Simulation summary

Compound	Space group	Functional	Average volume per atom [Å3/atom]
K10Pd5Cl24	P4/mmm	HSEsol	28.4
NiCaAs	P-6m2	r²SCAN	19.3
FeCoCl6	P2/m	r2SCAN+rVV10	21.6
Y3CaON3	P4/mmm	r²SCAN	14.5
NiCoSiP	P4/nmm	r²SCAN	11.2
Co2BeLi2F8	I212121	r2SCAN+U	11.4
Ni3Mn3SbAs2	Imm2	r²SCAN	15.5
TlRbF4	I41/amd	PBE	16.8